Computed values

formula; symmetry; system; functional; remark; result
hydrogen-free diamond(100) (2×1) symmetric-dimer surface; -; "C atom (in C8H23HfN4; bonded to 3 H and N; one of 7 alike) of reacted Hf(NMe2)4 (split into C8H23HfN4 (on C) and H (on C)), coverage 0.99 per nm²"; r2SCAN on r2SCAN+rVV10 geometries; other products may be lower; "Q_Bader of C (ground state) 0.47 e; Q_Bader of C (final state, incl. core-hole charge) -0.76 e; adsorbate's uptake of Bader electrons in response to core ionisation (overstates the charge transfer) 0.25; highest minus lowest initial-state C 1s core-level shift (CLS) among like atoms 0.61 eV"
orthorhombic ReCoB; No. 62; -; DFT-HSE06; "not checked against measurements; the lattice has imaginary phonons at 295 K in one or more functionals; this method has a lower state, which isn't used"; "ρ₀λ product along a (constant mean free path approximation) 26.8 ×10⁻¹⁶ Ω m²; (ρ₀λ)_b, constant mean free path 9.90 ×10⁻¹⁶ Ω m²; ρ₀λ product along c (constant mean free path approximation) 16.5 ×10⁻¹⁶ Ω m²; ρλ averaged over directions at constant λ 15.1 ×10⁻¹⁶ Ω m²"
oxygen vacancy (V_O) in amorphous indium magnesium zinc oxide with In:Mg:Zn = 3:1:2; -; Fermi level at the conduction band minimum, against ½O2; HSE06 (relaxed in HSE06); "a learned potential made the glass; not checked against measurements; some of its traps are shallow in r2SCAN, and may ionise in a larger cell"; σ(E_f) over sites, q = 0 0.41 eV
amorphous oxide of In and Zn in the atomic ratio 1:3; -; "Zn atom (neighbours O at 1.95, 1.97 and 1.97 Å; H at 1.70 Å; nearest metal Zn at 2.66 Å; 1.7 Å from the defect) at an O vacancy with one H 2.4 Å away (charge -1; as H on metal; the missing O was bonded to 1 In and 3 Zn; the metals nearest to the vacant site are In at 1.7 Å, Zn at 1.8 Å, Zn at 2.0 Å, Zn at 2.3 Å and In at 3.3 Å)"; HSE06 ΔSCF on r2SCAN geometries; "not checked against measurements; a learned potential made the glass; it may ionize in a larger cell; metals trap two of the electrons, and in HSE06 such forms are almost never as stable as charge +1; without the cell's charged background, about 0.2 eV higher per unit of positive charge"; Zn 2p core-level binding energy shift relative to the Zn average in the defect-free film -0.38 eV
SiH4 on Si-terminated TaSi2(10-12) with 15.7 F atoms per nm² preadsorbed; -; 1.53 nm² cell; RPBE//rev-vdW-DF2; "the same calculation in rev-vdW-DF2 missed its lab check on clean surfaces; the surface itself rearranges; the layer rearranges into a lower form than its reference; an adsorbed state may be short-lived; it may split as it lands; the layer has a lower arrangement that the search missed; the search may have missed a lower arrangement of the layer; may include a further rebuilding of the surface"; adsorption energy (negative values indicate binding) 0.19 eV
Si-N bond breaking in silicon oxynitride (modeled by the cluster Si(OSiH3)2(NH2)-NHSiH3) by H2O with assistance from NH3 in aqueous solution; -; 3 further explicit waters, etchant at 1 mol/L, associative path; PBE0-D3(BJ)/SMD//B3LYP-D4; this method missed its lab check; "ΔG‡ of TS4 (H transfer) measured from the separated reactants at 25 °C 37.0 kJ mol⁻¹; ΔG(INT4) vs. separated reactants (adduct, 25 °C) 23.7 kJ mol⁻¹; Gibbs free energy of the fifth transition state (Si–N bond cleavage) relative to the separated reactants at 25 °C 28.1 kJ mol⁻¹; ΔGPC relative to isolated reactants (T = 25 °C) -14.7 kJ mol⁻¹"
V_O in a-In-Sn-O (In:Sn = 9:1); -; Fermi level at the conduction band minimum, against ½O2; DD-PBE0; "a learned potential made the glass; not checked against measurements; some of its traps are shallow in r2SCAN, and may ionise in a larger cell; at some sites another trap is over 1 eV lower"; σ(E_f) over sites, q = 0 0.55 eV
P-4m2 InAlP2 with 6.8×10²⁰ Mg atoms/cm³ occupying 6.25% of the In positions; -; ordered alloy, periodic array of neutral dopants, at the undoped r2SCAN lattice, no spin-orbit coupling; TASK on r2SCAN geometries; the same calculation in HSE06 missed its lab check; "optical effective mass of holes m*_opt 0.682 m_0; bare free-carrier plasmon energy 1.17 eV"
orthorhombic TiSi (titanium monosilicide); No. 62; migration of the He interstitial; PBEsol on rescaled r2SCAN geometries; not checked against measurements; "migration energy for three-dimensional diffusion excluding zero-point energy 0.99 eV; migration energy Em for three-dimensional diffusion including r2SCAN ZPE 1.02 eV"
CH3CH2I* → CH2CH2I* + H* on acac-precovered Ru(0001) (2.5 acac/nm²); -; 1.59 nm² cell, acac: acetylacetonate; harmonic transition-state theory on rev-vdW-DF2; "this method missed its lab check on clean surfaces' barriers; an adsorbed state may be short-lived; the barrier may be too high, as the path starts above the reactants' lowest state"; base-10 logarithm of the per-site reverse rate constant in s⁻¹ at 300 °C and unit coverages 2.8
thermal atomic layer deposition of Ir on Ir(100) from Ir(CH2CHCH2)3 and O2, with Ir(CH2CHCH2)3 dosed first; -; doses: 10 Pa for 2 s then 100 Pa for 10 s, with 5 s purges; a mean-field microkinetic model on r2SCAN+rVV10//rev-vdW-DF2 (worse than guessing on published processes); "this model missed its lab check; the model has no sink for the precursor's carbon, so any that stays limits growth; no growth of Ir, with solid C favoured; that may be false, as this functional puts deposition too far uphill"; net Ir deposition per ALD cycle at 100 °C 0.00 atoms/nm²
reaction Rh(Cp)* → Rh* + (Cp)* on Rh(100); -; -; optB88-vdW//rev-vdW-DF2; the same calculation in rev-vdW-DF2 missed its lab check; forward activation barrier from the adsorbed reactant 0.69 eV
SiO2/GaN(1-100); -; "O vacancy (charge 0; 4.3 Å into the amorphous SiO2 from the interface; nearest its centre are Si at 1.2 Å, Si at 1.3 Å and O at 2.2 Å) in a stack"; PBEsol on HSE06 geometries; "atoms' shifts narrowly missed their lab check; one small model of the interface"; "defect-induced initial-state O 1s core-level shift for one atom 3.0 Å from the defect center -0.01 eV; defect-induced initial-state Si 2p core-level shift for one atom 3.2 Å from the defect center -0.05 eV; defect-induced initial-state O 1s core-level shift for one atom 3.3 Å from the defect center -0.03 eV; defect-induced initial-state Si 2p core-level shift for one atom 3.4 Å from the defect center 0.02 eV; initial-state contribution to the defect-induced Si 2p binding-energy shift ΔEB, averaged over 2 atoms 3.5 Å from the defect center (algebraically lower of 2 distinct shifts at that distance) -0.05 eV; initial-state Si 2p BE shift due to the defect for the atom with the higher of 2 distinct values 3.5 Å from its center 0.02 eV"
gaseous HfHCl3; -; name: trichlorohydridohafnium; binary-encounter-Bethe (BEB) theory on G0W0 levels//ωB97X-D3(BJ); not checked against measurements; "total EI cross section (100 eV) 13.8 Å²; total EI cross section (200 eV) 10.6 Å²; total EI cross section (500 eV) 6.11 Å²; total EI cross section (1000 eV) 3.67 Å²"
SiH2Cl2(ads) → SiH2Cl(ads) + Cl(ads) on CoSi2(111) (Si termination, Co precoverage 5.4 nm⁻²); -; 1.12 nm² cell; r2SCAN+rVV10//rev-vdW-DF2; "the same calculation in rev-vdW-DF2 missed its lab check on clean surfaces' barriers; the barrier may be far too high, as the path may not begin at the reactant's lowest pose; may include the slab's own magnetism; the program warned about an electronic state; the clean surface was searched harder than the layer; it binds differently on the clean surface"; ETS(covered) − ETS(clean), both relative to the gas phase -1.09 eV
non-crystalline SiO2 carrying 4.1 OH per nm² of surface; -; "C atom (in a molecule with no bond to the surface; bonded to H and 2 C; one of 3 alike) of intact adsorbed pyridine, coverage 0.69 per nm²"; r2SCAN ΔSCF on r2SCAN+rVV10 geometries; "not checked against measurements; one small patch, and a learned potential made the glass; the surface is metastable, as it has a lower form"; "C 1s core-level shift relative to C bonded to H and 2 C in gas-phase pyridine, averaged over 3 such atoms -0.24 eV; initial-state part of the C 1s shift (relative to C bonded to H and 2 C in gaseous pyridine, a mean over 3 such atoms) 0.45 eV; final-state (screening) part of the C 1s shift (relative to C bonded to H and 2 C in gaseous pyridine, a mean over 3 such atoms) -0.69 eV"
tetragonal IrO2 (iridium(IV) oxide); No. 136; Mn_Ir center; DFT-r2SCAN; -; "Bader charge on Mn 1.98 e; magnetic moment on the Mn atom 2.69 Bohr magnetons; relaxation volume -4.1 Å³; d_min(Mn-O) 1.92 Å"
Si3H8* dissociation to SiH3SiH2SiH2* + H* over Si-precovered, Si-terminated tetragonal WSi2(112) (14.5 adatoms/nm²); -; 1.24 nm² cell; optB88-vdW//rev-vdW-DF2; "the same calculation in rev-vdW-DF2 missed its lab check on clean surfaces' barriers; the surface itself rearranges; the layer rearranges into a lower form than its reference; an adsorbed state may be short-lived; the barrier may be far too high, as the path may not begin at the reactant's lowest pose; the search may have missed a lower arrangement of the layer"; forward activation barrier from the adsorbed reactant 0.71 eV
lone Ag ad-atom directly on GaAs(110), with no layer in between; -; -; HSE06+D3(BJ)//r2SCAN+rVV10; the same calculation in r2SCAN+rVV10 missed its lab check on metal adatoms; adatom adsorption energy E_ads (gas-phase atom as zero, negative if bound) -1.744 eV
galena (lead sulphide); No. 225; P_Pb center; DFT-HSE06; this method missed its lab check; "highest thermodynamically stable charge state 1 e; minimum stable charge q_min 0.00 e"
gas-phase oxidative addition Pt(CH3)2(cod) + CH3CH2I → Pt(C2H5)(CH3)2(cod)I; -; cod: 1,5-cyclooctadiene; ωB97M-V//ωB97X-D3(BJ); this method missed its lab check on transition metals' reaction enthalpies; "heat of reaction ΔH at 298 K -14.9 kJ mol⁻¹; reaction free energy ΔG at 100 °C and 1 bar 55.7 kJ mol⁻¹; reaction free energy ΔG at 200 °C and 1 bar 75.3 kJ mol⁻¹; reaction free energy ΔG at 300 °C and 1 bar 94.8 kJ mol⁻¹; reaction free energy ΔG at 400 °C and 1 bar 114.4 kJ mol⁻¹"
the reaction SiH2I2* → SiH2I* + I* on Ni/Si-terminated NiSi(111) precovered with 8.6 CO per nm²; -; 1.16 nm² cell; rev-vdW-DF2; "not checked against measurements; the surface itself rearranges; it may split as it lands; the layer rearranges into a higher form than its reference, and a lower one may exist"; reaction energy relative to isolated adsorbed species, without coadsorbate interactions -0.42 eV
the reaction Co(CH2CHCH2)(CO)3* → Co(CH2CHCH2)(CO)2* + CO* on Co/Si-terminated CoSi(100) precovered with 5.1 CH3 per nm²; -; 1.56 nm² cell; optB88-vdW//rev-vdW-DF2; the same calculation in rev-vdW-DF2 missed its lab check on clean surfaces' barriers; "forward activation barrier from the adsorbed reactant 0.38 eV; TS energy vs. gas-phase reactant -1.01 eV"
dissociative ionization of isolated GaCl2(hexamethyldisilazide) by electron impact, forming GaCl2 plus a rearranged hexamethyldisilazide cation and 2 electrons; -; hmds: bis(trimethylsilyl)amido; PBE0-D3(BJ)//ωB97X-D3(BJ); not checked against measurements; thermodynamic threshold (T = 0 K) 9.44 eV